We ran r2SCAN on r2SCAN+rVV10 geometries on an O atom (in ClMoO2; bonded to Mo, and to Hf of the surface; O-Mo 1.72 Å, O-surface Hf 2.29 Å) of the adsorbed product of the step MoO2Cl2 → MoO2Cl* + Cl* on pristine (-111) facet of m-HfO2 (adsorbate coverage of 0.76 per nm²) (remark: the product may have lower forms) and found that its ground-state Bader charge of O is -0.89 e, its final-state partial charge on O from Bader analysis, including the charge of the core hole is -0.59 e and its Bader electrons gained by the adsorbate upon core-hole creation (overestimates the charge transfer) is 0.38. When a single Ru adatom on Ta(110) is calculated with r2SCAN+rVV10, the adatom–Ta bond length (shortest) at the most stable site is 2.41 Å, the adatom z coordinate at its ground-state site, with the clean surface's topmost atom at z = 0 is 1.70 Å, the q_Bader at the most stable adsorption site is -1.00 e and the absolute value of the Hirshfeld-projected spin moment on the adatom, most stable site is 0.00 μ_B. We ran BEEF-vdW on rescaled rev-vdW-DF2 geometries on the NiAl(110) slab with one P atom substituted at the Al site 2.1 Å below its Al/Ni-terminated surface (remark: the same calculation in rev-vdW-DF2 missed its lab check on pure metals) and found that its substitution energy E_sub with PH3 gas minus 3/2 H2 as the P reservoir and solid Al as the Al reservoir is 0.75 eV and its energy of the impurity at this site relative to the same kind of site 4.2 Å deep (negative means more stable here) is -0.32 eV. When the reaction Si-H + HF → Si-F + H2 of one molecule with one Si-H bond in Si44N62H26 model of a-SiN:H with 20% hydrogen content (one typical 1.47 Å bond, first coordination shell of the target Si: 1 × H at 1.47 Å and 3 × N at 1.74, 1.75, 1.77 Å, leaving H 1-fold coordinated by Si) is calculated with r2SCAN+rVV10 (remark: this method missed its lab check on reaction energies; the glass is a bond-switching model), the Gibbs free energy of reaction at 25 °C with the byproduct released to the gas phase and each gas at 1 bar is -1.53 eV, the Gibbs free energy of reaction at 400 °C with the byproduct released to the gas phase and each gas at 1 bar is -1.45 eV and the Gibbs free energy of reaction at 900 °C with the byproduct released to the gas phase and each gas at 1 bar is -1.36 eV. We ran r2SCAN+rVV10 on HNMe2 adsorbed on bare GaAs(110) (0.74 intact molecules per nm²) (remark: this method missed its lab check) and found that its E_ad (negative values indicate attraction to the surface) is -1.52 eV. When the oxidative attack of aqueous HO2⁻ on the Si–Ge bond of the Si(GeH3)2F–GeH3 cluster model of SiGe (3 more waters included explicitly, 1 mol dm⁻³ etchant, oxidation proceeds stepwise) is calculated with LC-ωPBE-D3(BJ)/SMD//B3LYP-D4 (remark: this method missed its lab check; rough, as its top isn't a saddle; ωB97M-V's barriers for Ge and SiGe are far above those from measured etch rates), the activation free energy at 25 °C (largest rise from the reactants or any earlier minimum, on or off the pathway) is 46.5 kJ mol⁻¹ and the log10(k_Eyring/s⁻¹) per bond at 25 °C with 1 mol/L etchant is 4.6. When the splitting of a free WH2F4 molecule into neutral WH2F3 and F fragments is calculated with CCSD(T)//ωB97X-D3(BJ) (remark: not checked against measurements), the bond dissociation energy (BDE) at 0 K is 4.83 eV. When polar orthorhombic (Pca21) Hf0.5Zr0.5O2 with Ge on 6.25% of the cation sites ((001) film at +2% biaxial strain, one quasi-random Hf15Zr15Ge2O64 cell, lowest unconstrained path found for polarization reversal in 32 formula units) is calculated with LDA (remark: not checked against measurements; the path passes a structure below both polar states; its saddle is one of uniform reversal), the polarisation switching barrier is 2.6 meV per formula unit. When the reaction H2 → H* + H* (on the surface's metal atoms) on Cu(100), with half a layer of Cl in fourfold hollows (c(2×2)) (1.01 nm² cell) is calculated with RPBE//r2SCAN+rVV10 (remark: not checked against measurements), the reaction energy to the adsorbed products relative to the separated reactants (annealed surface) is 0.64 eV. We ran ωB97M-V//PBE0-D3(BJ) on the gas-phase reaction Si(OMe)3(StBu) → Si(OMe)3(SH) + Me2C=CH2 (remark: not checked against measurements) and found that its ΔH(298 K) of reaction is 75.8 kJ mol⁻¹, its G(products) − G(reactants) at 298 K and 1 bar is 18 kJ mol⁻¹, its G(products) − G(reactants) at 500 K and 1 bar is -24 kJ mol⁻¹ and its G(products) − G(reactants) at 700 K and 1 bar is -65 kJ mol⁻¹. We ran r2SCAN on a Zn atom (bonded to 4 O; 3.38 Å from the defect) at an O vacancy (charge +2; the missing O was bonded to 3 In; nearest metals In at 2.4 Å, In at 2.6 Å, In at 2.9 Å, In at 2.9 Å and Zn at 3.2 Å) in amorphous In-Ga-Zn-O (In:Ga:Zn = 10:1:1) (remark: such values missed their lab check; a learned potential made the glass) and found that its ⁶⁷Zn quadrupolar coupling constant C_Q is 35.8 MHz and its EFG asymmetry parameter η is 0.30. When Rh on Ni's site in amorphous Ni50Ta50 (mean over sites) is calculated with r2SCAN (remark: not checked against measurements; a learned potential made the glass; only 2 sites gave a value), the E_sub with μ_Rh and μ_Ni set to the bulk elements is -0.33 eV. When the reaction O-Hf(NEt2)3* → O-HfH(NEt2)2* + EtN=CHMe (β-hydride elimination; following O-H* + Hf(NEt2)4 → O-Hf(NEt2)3* + HNEt2; the grafted Hf is bonded to one O and one OH of the surface) on α-cristobalite SiO2(101) surface with a single-silanol density of 4.9 nm⁻² (1.63 nm² simulation cell) is calculated with HSE06-D3(BJ)//r2SCAN+rVV10 (remark: not checked against measurements), the reaction energy to separated products at the most favorable site found is 2.13 eV. When a shorted capacitor of wurtzite GaN (0001) between Rh(111) electrodes (8 cation planes thick, fcc Rh strained to fit the film, abrupt single-domain model) is calculated with r2SCAN+rVV10 (remark: not checked against measurements), the out-of-plane electric field in the film (negative when opposite to the polarization) is 0.9 MV/cm. We ran PBE0-D3(BJ) on the gas-phase reaction GeH3(iBu) → GeH4 + Me2C=CH2 (remark: not checked against measurements) and found that its ΔH(298 K) of reaction is 97.9 kJ mol⁻¹ and its reaction entropy change at 298 K, 1 bar is 135 J/(mol K). We ran rev-vdW-DF2 on the reaction Ti(CH3NCH2)(N(CH3)2)3* → Ti(N(CH3)2)3* + CH3NCH2* on Si-terminated C49-TiSi2(021) (axes a < c < b) (remark: this method puts whole depositions too far uphill) and found that its ΔE_rxn (species adsorbed separately) is -0.17 eV. When C2H2 adsorbed on the Si-terminated CoSi2(111) surface is calculated with r2SCAN+rVV10//rev-vdW-DF2 (remark: the same calculation in rev-vdW-DF2 missed its lab check), the adsorption energy, with more negative values meaning stronger binding is -2.83 eV and the E_f (vs. CH4(g), H2(g)) is 2.08 eV. When an O atom (bonded to 1 In and 3 Zn; 3.24 Å from the defect) at an O vacancy holding one H (charge +1; as H on metal; the missing O was bonded to 1 In, 1 Ga and 2 Zn; nearest metals Ga at 1.8 Å, Zn at 2.0 Å, In at 2.1 Å, Zn at 2.7 Å and Zn at 3.0 Å) in amorphous In-Ga-Zn-O (In:Ga:Zn = 5:1:6) is calculated with r2SCAN (remark: not checked against measurements; a learned potential made the glass; without the cell's charged background, about 0.2 eV higher per unit of positive charge; with the core hole its sign may differ), the ΔE_B(O 1s, initial state) with respect to the pristine-film O average is 0.15 eV and the initial-state O 1s core-level shift (CLS) from the same atom's binding energy in the pristine structure is 0.11 eV. When the gas-phase ion-pair dissociation e⁻ + GaHBr2 → GaBr2⁺ + H⁻ + e⁻ is calculated with B2GP-PLYP-D3(BJ)//ωB97X-D3(BJ) (remark: not checked against measurements), the thermochemical threshold E_th(0 K) is 10.36 eV. When ScSi (130) (Cmcm, no. 63) (outer planes as cut: Sc/Si/Si/Sc at depths of 0.0/0.4/1.7/2.1 Å, axes: 4.0 × 9.9 × 3.7 Å) is calculated with optB88-vdW//rev-vdW-DF2 (remark: not checked against measurements), the surface energy γ is 2.2 J/m^2. When the gas-phase dissociative ionization e⁻ + OsO2Cl2 → OsO2Cl + Cl⁺ + 2 e⁻ is calculated with ωB97M-V//ωB97X-D3(BJ) (remark: not checked against measurements), the thermochemical threshold E_th(0 K) is 15.44 eV. We ran RPBE//rev-vdW-DF2 on NiI2(a) → NiI(a) + I(a) on NiSi(111)-Ni/Si (remark: this method puts whole depositions too far uphill) and found that its ΔE_rxn (species adsorbed separately) is -0.71 eV. We ran r2SCAN-D4//ωB97X-D3(BJ) on the gas-phase reaction HfCl4 + SiH(NH2)3 → HfHCl3 + SiCl(NH2)3 (second reactant: a molecular model of a hydride on nitride; surface modeled: silicon nitride) (remark: not checked against measurements; the saddle lies below the separated products; another of the model's groups binds in the highest saddle, which may lie too low; a lower saddle may exist) and found that its singlet TS enthalpy relative to isolated reactants (T = 298 K) is 3.9 kJ mol⁻¹. We ran r2SCAN-D4//ωB97X-D3(BJ) on the entrance complex for the TiCl3 + SiH3Cl abstraction channel of the gas-phase TiCl4 + SiH3 reaction (S = 1/2) (remark: not checked against measurements) and found that its ΔH(298 K) relative to separated reactants is -1.5 kJ mol⁻¹. We ran r2SCAN+rVV10 on Ce-alloyed polar Pca2₁ HfO2 with Ce on 25% of cation sites (fully relaxed at zero stress, one Hf24Ce8O64 special quasirandom structure, uniform switching path that exchanges the polar and spacer layers) (remark: not checked against measurements) and found that its polarisation switching barrier is 32.9 meV per formula unit, its E_reversed − E_initial (dopants fixed in place) is 14.3 meV per formula unit and its c-axis spontaneous polarization, half the polarization change on switching is 42.5 μC cm⁻². When CH3C(CH3)NCCH(ads) → CH3C(CH3)N(ads) + CHC(ads) on mixed-terminated (Co/Si) CoSi(100) is calculated with harmonic transition-state theory on r2SCAN+rVV10//rev-vdW-DF2 (remark: the same calculation in rev-vdW-DF2 missed its lab check on barriers; the barrier may be too low, as DFT didn't follow the whole path; the slab's lower magnetic state isn't used), the decadic logarithm of the forward rate coefficient in s⁻¹ at 200 °C is 6.7, the decadic logarithm of the forward rate coefficient in s⁻¹ at 300 °C is 7.7, the decadic logarithm of the forward rate coefficient in s⁻¹ at 400 °C is 8.4, the 300 °C reverse rate constant per site at unit coverages, log10(k/s⁻¹) is 2.6 and the log10 of the reactive sticking coefficient at 300 °C is 0.0. We ran HSE06//r2SCAN+rVV10 on the reaction HF(g) → HF(surface, split or whole) on Si(110)-H surface (one H on each top Si atom) at an adsorbed HF coverage of 4.8 per nm² (in-plane supercell area: 1.25 nm2) (remark: r2SCAN+rVV10 missed its lab check on metals; a rebuilt layer, which a real surface needn't reach) and found that its coverage-averaged reaction energy, 0 → this coverage is -0.97 eV and its average reaction energy from 3.2 per nm² to this coverage is -1.19 eV. We ran HSE06 on O vacancy with 2 added H atoms near the amorphous HfO2/amorphous In3GaZn2O8 interface (0.5 Å into the a-In3GaZn2O8 from interface 1) (remark: one site in one model; a lower structure may be missing; the passivant doesn't stay bonded at the defect; a nearby site is lower; a lower state of another sort isn't counted; includes a wider rearrangement of the stack; not checked against measurements) and found that its passivation reaction energy referenced to H2 molecules, with the Fermi level at mid-gap of amorphous In3GaZn2O8 (negative = exothermic) is -1.92 eV. We ran r2SCAN on an O atom (bonded to 2 In and 2 Ga; 3.05 Å from the defect) at an O vacancy holding two H (charge +2; as one H on metal and a hydroxyl; the missing O was bonded to 1 In and 2 Ga; nearest metals Ga at 2.0 Å, In at 2.0 Å, Ga at 2.5 Å, Zn at 3.5 Å and Ga at 3.5 Å) in amorphous In-Ga-Zn oxide (In:Ga:Zn = 2:3:1) (remark: such values missed their lab check; a learned potential made the glass) and found that its nuclear quadrupole coupling constant C_Q of ¹⁷O is 2.71 MHz and its EFG asymmetry parameter η is 0.45. When the gas-phase reaction W(CO)5(thf) → W(CO)4(thf) + CO (thf: tetrahydrofuran) is calculated with CCSD(T)//PBE0-D3(BJ), the bond-breaking enthalpy at 298 K is 146.9 kJ mol⁻¹. We ran CCSD(T)//ωB97X-D3(BJ) on the gas-phase dissociative ionization e⁻ + InEt3 → InEt2 + C2H5⁺ + 2 e⁻ (remark: not checked against measurements) and found that its thermochemical threshold E_th(0 K) is 10.57 eV. We ran r2SCAN+rVV10 on r2SCAN geometries on interstitial Al in a-SiOₓ with stoichiometry parameter x = 1.75 (net charge +1, mean of the cells) (remark: not checked against measurements; the glass is a bond-switching model) and found that its overall barrier to travel 10 Å from the most stable position is 2.16 eV.